Computed values

Crystal, Symmetry, Functional, Remark, E_f [eV/atom]
Rh₂Au₂CS, P4mm, vdW-DF-cx, doubtful: it includes the strain energy of another functional's geometry, 0.68
Hg₄STe₃, Pmm2, SevenNet-l3i5 (machine-learned potential), -, -0.14
RbAu₄Cd₆, P-6m2, vdW-DF, doubtful: it includes the strain energy of another functional's geometry, -0.21
TaNbP₂, R-3m, TPSS, doubtful: it includes the strain energy of another functional's geometry, -0.52